Calculated properties

Within r2SCAN with half a core hole, an O atom (neighbours Ga at 1.86 Å (which has 4 O), Ga at 1.88 Å (4 O), Zn at 1.95 Å (4 O); 2.94 Å from the defect) at an O vacancy (charge +2; the missing O was bonded to 2 Ga and 1 Zn; nearest metals Ga at 2.3 Å, Ga at 2.5 Å, Ga at 2.6 Å, Zn at 3.1 Å and Ga at 3.4 Å) in non-crystalline Ga-Zn oxide of metal composition Ga:Zn = 2:1 (remark: such values missed their lab check; a learned potential made the glass) is found to have an oxygen K-edge absorption threshold shift ΔE relative to the same atom in the absence of the defect of -0.01 eV and a ΔE_centroid (O K-edge XAS, relative to the same atom without the defect) of 0.22 eV.

An O atom (of a hydroxyl; neighbours Ga at 1.95 Å (which has 4 O), In at 2.20 Å (5 O), In at 2.35 Å (6 O); H at 0.990 Å; 0.99 Å from the defect) at interstitial H (charge +1; as a hydroxyl; nearest metals Ga at 2.4 Å, In at 2.5 Å, In at 2.8 Å, In at 2.9 Å and In at 3.0 Å) in amorphous mixed oxide of indium, gallium and zinc in the atomic proportions 3:2:1 was studied in r2SCAN with a full core hole (remark: such values missed their lab check; a learned potential made the glass), where its oxygen K-edge absorption threshold shift ΔE relative to the same atom in the absence of the defect equals 2.01 eV and its ΔE_centroid (O K-edge XAS, relative to the same atom without the defect) equals 1.01 eV.

An O atom (neighbours Ga at 1.82 Å (which has 4 O), Ga at 1.86 Å (4 O), Zn at 2.02 Å (4 O); 2.41 Å from the defect) at an O vacancy (charge +2; the missing O was bonded to 3 Ga and 1 Zn; nearest metals Ga at 2.1 Å, Zn at 2.3 Å, Ga at 2.4 Å, Ga at 2.4 Å and Ga at 3.1 Å) in low-density non-crystalline InGaZnO4 (mass density 5.53 g/cm³) was studied in LAK with a full core hole on r2SCAN geometries (remark: such values missed their lab check; a learned potential made the glass), where its oxygen K-edge absorption threshold shift ΔE relative to the same atom in the absence of the defect equals 0.15 eV and its ΔE_centroid (O K-edge XAS, relative to the same atom without the defect) equals -0.29 eV.

Within r2SCAN with half a core hole, an O atom (neighbours Ga at 1.82 Å (which has 4 O), Zn at 1.89 Å (3 O), Ga at 1.89 Å (4 O); 2.89 Å from the defect) at an O vacancy (charge +2; the missing O was bonded to 2 Ga and 2 Zn; nearest metals Ga at 1.9 Å, Zn at 2.2 Å, Zn at 2.3 Å, Ga at 3.3 Å and Zn at 3.6 Å) in non-crystalline Ga-Zn oxide of metal composition Ga:Zn = 1:1 (remark: such values missed their lab check; a learned potential made the glass; includes a lasting rearrangement of the glass) is found to have an oxygen K-edge absorption threshold shift ΔE relative to the same atom in the absence of the defect of -0.08 eV and a ΔE_centroid (O K-edge XAS, relative to the same atom without the defect) of -0.25 eV.